elementary step RhF6* + Si* ⟶ RhF5* + SiF* on Si-precovered Rh(111) at 9.9 Si per nm², 1.01 nm² cell | optB88-vdW//rev-vdW-DF2 (remark: the same calculation in rev-vdW-DF2 missed its lab check on clean surfaces' barriers; the surface itself rearranges; only an estimate, as no saddle converged) | TS energy shift, covered minus clean surface, gas-referenced -1.62 eV
wurtzite AlN [P63mc], Os on Al's site, net spin 0 μB at charge +1 and 1 μB at charge 0 | HISS (remark: such values missed their lab check) | vertical luminescence energy for conduction-band electron capture, initial defect charge +1 2.20 eV | vertical defect-to-conduction-band transition energy, initial charge 0 3.89 eV | vertical PL energy, valence band hole captured by the defect at q = 0 2.73 eV | vertical photoionisation energy for hole release from charge state +1 4.42 eV
fluorinated (001)-oriented m-HfO2 slab with 7.6 bridge-bonded F atoms per nm², surface F atom (bonded to 2 Hf, and to Hf of the adsorbate; level with the adsorbate-free surface's top heavy atom) beside intact adsorbed HfCp(NMe2)3, coverage 0.95 per nm² | r2SCAN on r2SCAN+rVV10 geometries (remark: one of several forms of this termination; the surface is metastable, as it has a lower form) | ground-state Bader charge of F -0.78 e | Bader charge on F in the core-hole state, including the charge of the hole -0.05 e
AlH(CH3)F* → AlH(CH3)* + F* on Al/Ru-terminated RuAl(110) | r2SCAN+rVV10//rev-vdW-DF2 (remark: this method puts whole depositions too far uphill; the slab's lower magnetic state isn't used) | ΔrE for separately adsorbed species 0.51 eV
amorphous oxide of In and Zn in the atomic ratio 2:1, O atom (bonded to 1 In and 3 Zn; 3.63 Å from the defect) at an O vacancy with one H 2.7 Å away (charge -1; as H on metal; the missing O was bonded to 3 In and 1 Zn; the metals nearest to the vacant site are In at 1.5 Å, In at 2.1 Å, Zn at 2.2 Å, In at 2.4 Å and In at 3.7 Å) | LAK on r2SCAN geometries (remark: such values missed their lab check; a learned potential made the glass; it may ionize in a larger cell; metals trap two of the electrons, and in HSE06 such forms are almost never as stable as charge +1) | nuclear quadrupole coupling constant C_Q of ¹⁷O 2.45 MHz
amorphous indium gallium zinc oxide with an atomic ratio of In:Ga:Zn = 1:3:6, O atom (bonded to 1 In, 1 Ga and 1 Zn; 2.95 Å from the defect) at an O vacancy with one H 3.6 Å away (charge -1; as H on metal; the missing O was bonded to 4 Zn; the metals nearest to the vacant site are Zn at 1.6 Å, In at 1.6 Å, Zn at 1.9 Å, Zn at 3.3 Å and Zn at 3.5 Å) | r²SCAN (remark: not checked against measurements; a learned potential made the glass; metals trap two of the electrons, and in HSE06 such forms are almost never as stable as charge +1; without the cell's charged background, about 0.2 eV higher per unit of positive charge; with the core hole its sign may differ) | initial-state O 1s core-level shift (CLS) from the mean O binding energy in the defect-free film 0.10 eV | O 1s binding energy shift in the initial-state approximation, relative to the same atom without the defect 0.05 eV
breaking of the Ge-O bond in a cluster model of SiGe, GeH(SiH3)2-OH, by aqueous H2O2 along a pathway that preserves the latter's O-O bond, 3 further explicit waters, etchant at 1 mol/L, direct path with no adduct | LC-ωPBE-D3(BJ)/SMD//B3LYP-D4 (remark: this method missed its lab check) | G(reactant complex) − G(separated reactants) at 25 °C 25.2 kJ/mol | transition-state free energy relative to infinitely separated reactants at 25 °C (new Ge–O bond forms as old Ge–O bond breaks, with 4 H transfers) 86.8 kJ/mol | relative Gibbs energy of the post-reaction complex (25 °C, separated reactants as zero) 21.3 kJ/mol
gaseous SiMe(NMe2)2, name: bis(dimethylamido)(methyl)silicon | G0W0@ωB97X-D3(BJ)//ωB97X-D3(BJ) (remark: not checked against measurements) | EB of occupied level 7 (numbered from the HOMO, degenerate levels grouped) 11.7 eV | EB of occupied level 8 (numbered from the HOMO, degenerate levels grouped) 12.2 eV | EB of occupied level 9 (numbered from the HOMO, degenerate levels grouped) 13.0 eV | EB of occupied level 10 (numbered from the HOMO, degenerate levels grouped) 13.7 eV | EB of occupied level 11 (numbered from the HOMO, degenerate levels grouped) 14.0 eV | EB of occupied level 12 (numbered from the HOMO, degenerate levels grouped) 15.0 eV
BN [F-43m], Sr on B's site | DD-RSH-CAM (remark: not converged with the cell's size; this method missed its lab check on levels) | zero-phonon line (ZPL) for electron capture at q = 0 4.16 eV | structural relaxation energy after a defect of charge 0 captures an electron 0.79 eV | mean phonon energy ħω for electron capture at q = 0 95 meV | S (Huang–Rhys, lower bound) for e⁻ capture at q = 0 8.3 | classical energy barrier to non-radiative electron capture by the defect in charge state 0 3.57 eV | photoluminescence peak energy for radiative recombination of a conduction-band electron with the defect in charge state 0 3.37 eV
alpha-aluminum oxide [R-3c], H_i–Ca_Al pair, charge +1, spin 1/2, about C1 symmetry, nucleus: H with 1 O at 0.99 Å and 1 Ca at 2.15 Å, part of the defect, 6.02 Å from the atom with the most spin | r2SCAN on HSE06 geometries | ¹H Fermi contact coupling 0.08 MHz | T(¹H) (A∥ = A_iso + 2T) 0.69 MHz | site spin magnetisation (Voronoi-cell integration) 0.000 electrons
2H-tungsten diselenide, P_Se defect, 2H polytype, at the measured lattice, charge 0, C3v symmetry | r²SCAN | interatomic distance d_P–W from the defect P, averaged over 3 adjacent W atoms 2.401 Å | total spin moment m_spin 1 μ_B
reaction Al(hfac)(CH3)2* → Al(CH3)2* + hfac* on Al/Cu-terminated θ-CuAl2(101), hfac: hexafluoroacetylacetonate | harmonic transition-state theory on optB88-vdW//rev-vdW-DF2 (remark: the same calculation in rev-vdW-DF2 missed its lab check on barriers; no saddle, and the path may rise further) | base-10 logarithm of the forward reaction rate constant in s⁻¹ at 200 °C 6.0 | base-10 logarithm of the forward reaction rate constant in s⁻¹ at 300 °C 7.6 | base-10 logarithm of the forward reaction rate constant in s⁻¹ at 400 °C 8.7 | log10 of the reactive sticking probability at 300 °C 0.0
polar Pca2₁ phase of HfO2 with 6.25 cat.% Ba and compensating vacancies on 3.12% of O sites, (001) film at -2% biaxial strain, one quasi-random Hf30Ba2O62 cell, lowest unconstrained path found for polarization reversal in 32 formula units | GGA-PBEsol (remark: not checked against measurements; the path passes a structure below both polar states) | ΔEsw (switching barrier) 13.2 meV per formula unit
rutile GeO2 (P42/mnm) doped with Cl on 3.12% of the O sites (2.2×10²¹ cm⁻³), periodic array of neutral dopants, at the undoped r2SCAN lattice, no spin-orbit coupling | LAK on r2SCAN geometries (remark: not checked against measurements) | electron Fermi energy (EF − Ec) from the unperturbed host band structure at the same carrier concentration 1.546 eV | density of states at the Fermi energy for a rigid-band model of the pristine host with equal electron density 3e+21 per eV per cm³
hafnium diboride [P6/mmm], Ni_i defect | RPBE on r2SCAN geometries (remark: not checked against measurements; may not be converged with the cell's size; it pushes an atom of B off its site) | solution energy of Ni relative to bulk Ni 5.90 eV
W substituting for Ni at the Σ5 (310)[001] symmetric tilt grain boundary in NiAl with the CsCl structure, one solute atom per 0.78 nm² | r²SCAN (remark: not checked against measurements; the host has moments that may be an artifact) | surface segregation energy from a substitutional site in bulk NiAl, solute at its most stable site on either fracture surface (negative if bound) -0.74 eV
CH3CH2I* → C2H5* + I* on Ir(111) precovered with 7.8 Cl/nm², 1.03 nm² cell | optB88-vdW//rev-vdW-DF2 (remark: the same calculation in rev-vdW-DF2 missed its lab check on clean surfaces' barriers; the layer rearranges into a higher form than its reference, and a lower one may exist; the barrier may be too high, as the path starts above the reactants' lowest state; the search may have missed a lower arrangement of the layer; a lower path, on which other bonds change too, may exist) | Ea,rev (from separately adsorbed products) 1.87 eV
hydroxylated bixbyite Y2O3(111) surface with 3.1 bridging OH groups per nm², surface Y atom (bonded to 5 O, and to O of the adsorbate; 1.5 Å below the adsorbate-free surface's top heavy atom; one of 3 alike) beside the adsorbed product of the step OH* + MeSO3H → O3SMe* + H2O, coverage 0.52 per nm² | r2SCAN ΔSCF on r2SCAN+rVV10 geometries (remark: its lab check passed, but had no case like this; the product may have lower forms; less sure for a transition metal in a compound) | Y 3d5/2 BE shift from the substrate signal 0.22 eV | initial-state part of BE(Y 3d5/2) − BE(substrate Y 3d5/2) 0.18 eV | final-state contribution to the Y 3d5/2 core-level shift relative to the substrate peak 0.04 eV
W_Al at the CSL interface between NiAl(110) and bcc Ta(110), one solute atom per 0.70 nm², matched at 2:3 surface cells, rotated by 0°, Ta strained by 0.1% and 0.1% | GGA-PBEsol (remark: the same calculation in r2SCAN missed its lab check; an idealized interface, with no sites tried inside the Ta; the conductor would break within itself first) | Rice-Wang change in work of separation per solute atom, solute on the Ta fracture surface (negative if embrittling) 2.84 eV
amorphous SiO2 with a surface OH density of 4.1 nm⁻², band of the N-C stretch of CH3 bonded to N (mixed with the N-C stretch of CH2 bonded to C and N; C-C stretch of CH3 bonded to C; the 2nd highest in wavenumber of 3 such; 2 modes per cell) at the reacting site after the step O-H* + Hf(NEtMe)4 → O-Hf(NEtMe)3* + HNEtMe, 1.5 nm² cell | r2SCAN+rVV10 (remark: not checked against measurements; one small patch, and a learned potential made the glass; the product may have lower forms) | surface-normal component of the infrared intensity per cell 30 km/mol
one O2 molecule on suspended graphene containing a single-ring six-atom hole, dissociated and chemisorbed | rev-vdW-DF2 on r2SCAN+rVV10 geometries (remark: one such state, which may not be the lowest) | magnitude of the largest atomic moment opposing the main one, in its PAW sphere 0.49 μ_B | largest magnitude among the atomic moments, PAW sphere 0.49 μ_B
tungsten [Im-3m], ordered alloy with magnesium at a site fraction x = 1/16 on the tungsten sublattice, neutral W15Mg cell of symmetry Pm-3m, in tension along [100], other stresses relaxed | r²SCAN | transverse strain perpendicular to the loading direction and to [010] at 15% tensile strain -4.5 % | transverse strain perpendicular to the loading direction and to [010] at 17.5% tensile strain -5.4 % | transverse strain perpendicular to the loading direction and to [010] at 20% tensile strain -6.4 %
Mo(110)/wz-Al0.67Sc0.33N(0001)/Mo(110) heterostructure under short-circuit conditions, 8 cation planes thick, ordered alloy with zigzag chains of the rarer cation, bcc Mo strained to fit the film, single domain, with Y in place of all the outermost cations at its top interface | RPBE on r2SCAN+rVV10 geometries (remark: not checked against measurements; an interface reacted; carriers spilled into the film in r2SCAN+rVV10, so barriers and fields reflect a pinned band edge, not the interface; such voltages were far off in lab checks, mostly with the wrong sign) | internal bias voltage at zero displacement field (top minus bottom electron barrier height) -0.55 V
low-density a-InGaZnO4 (ρ = 4.75 g/cm³), H atom (of a hydroxyl; nearest O at 0.994 and 3.28 Å; its O has Ga at 1.91 Å (which has 4 O), Zn at 1.93 Å (3 O); H at 1.54 Å) at two interstitial H from a split H2 (charge 0; as one H on metal and a hydroxyl; the metals nearest to either H are Zn at 1.6 Å, Ga at 2.5 Å, Zn at 2.5 Å, Ga at 3.2 Å and In at 3.7 Å) | HSE06 on r2SCAN geometries (remark: such values missed their lab check, which had only other elements; a learned potential made the glass) | C_Q(²H) 0.220 MHz | quadrupolar asymmetry parameter ηQ 0.07
second transition state in the aqueous oxidation of the Si-Ge bond of SiH(OH)2-GeH3 (a cluster model of SiGe) by H2O2 with NH3, 3 further explicit waters, etchant at 1 mol/L, its parts already together, multistep oxidation; at this point: Ge-O forms, Si-Ge breaks, O-O breaks and 2 H transfers | ωB97M-V/SMD//B3LYP-D4 | Wiberg bond order between the central Si and the leaving Ge 0.65 | IAO-derived charge of the silicon center 1.37 e | IAO atomic charge on the departing Ge atom 0.10 e
Br atom transfer from adsorbed MoO2Br2 to the Si-terminated Mo5Si3(110) surface, leaving MoO2Br* | RPBE//rev-vdW-DF2 (remark: this method puts whole depositions too far uphill) | ΔrE for separately adsorbed species -0.83 eV
protolytic elimination of HCl from ZrH2Cl2 + H2 to form ZrH3Cl in the gas phase | ωB97M-V//ωB97X-D3(BJ) (remark: this method missed its lab check on transition metals' reaction enthalpies) | molar reaction enthalpy ΔrH at T = 298 K 203.9 kJ/mol | reaction Gibbs energy ΔrG at 100 °C and 1 bar 196.7 kJ/mol | reaction Gibbs energy ΔrG at 200 °C and 1 bar 194.8 kJ/mol | reaction Gibbs energy ΔrG at 300 °C and 1 bar 193.0 kJ/mol | reaction Gibbs energy ΔrG at 400 °C and 1 bar 191.3 kJ/mol
lone Na ad-atom on Au(100) | transition-state theory on RPBE with r2SCAN+rVV10's prefactor (remark: the same calculation in r2SCAN+rVV10 missed its lab check on barriers) | Γ_hop per path in the easiest direction at 25 °C 1.6e+09 s⁻¹ | Γ_hop per path in the easiest direction at 100 °C 7.2e+09 s⁻¹ | Γ_hop per path in the easiest direction at 250 °C 3.9e+10 s⁻¹ | Γ_hop per path in the easiest direction at 400 °C 1e+11 s⁻¹
molybdenum disilicide [I4/mmm], rhodium impurity atoms dissolved, rich limits set by the pure elements or spontaneous vacancies, ignoring other compounds | RPBE on r2SCAN geometries (remark: the same calculation in r2SCAN missed its lab check; may not be converged with the cell's size; this route is in doubt) | activation energy for Mo-vacancy-mediated diffusion at equilibrium under Mo-rich conditions, referenced to the most stable site 9.00 eV | Q (V_Si mechanism, equilibrium, Mo-rich, from the most stable site) 2.51 eV | Q (V_Mo mechanism, equilibrium, Si-rich, from the most stable site) 7.62 eV | activation energy for Si-vacancy-mediated diffusion at equilibrium under Si-rich conditions, referenced to the most stable site 5.27 eV
reaction MoCp2* → Mo(cyclo[CCHCHCHCH])(Cp)* + H* on Si-terminated Mo3Si(110) | harmonic transition-state theory on RPBE//rev-vdW-DF2 (remark: an adsorbate's ring lies on the surface, and has nearly left its metal) | base-10 logarithm of the forward reaction rate constant in s⁻¹ at 200 °C 12.4 | base-10 logarithm of the forward reaction rate constant in s⁻¹ at 300 °C 12.6 | base-10 logarithm of the forward reaction rate constant in s⁻¹ at 400 °C 12.8
zircon (ZrSiO4), N_O defect, net spin 1 μB at charge +2 and 0 μB at charge +1, in a metastable form at charge +1 | r²SCAN (remark: one charge is never the lowest (negative U); the same atoms are lower as another defect; such values missed their lab check) | effective phonon frequency ħΩ for charge state +2 in the +2/+1 configuration coordinate diagram 48 meV | ΔE_rel at q = +1, initial geometry q = +2 1.20 eV | Huang–Rhys factor in charge state +1, starting from the geometry of charge state +2 21 | effective phonon frequency ħΩ for charge state +1 in the +2/+1 configuration coordinate diagram 50 meV | luminescence band width at 0 K for capture of an electron by the defect with charge +2 0.64 eV
interstitial O near the interface of SiO2 on Si(001) (model 3), 0.1 Å into the Si from interface 1, bonded to 2 Si at charge 0, bonded to 2 Si at charge -2, Fermi level at the VBM of Si, against O2 molecules | HSE (remark: one site in one model; not checked against measurements) | ΔHf (q = 0) -3.88 eV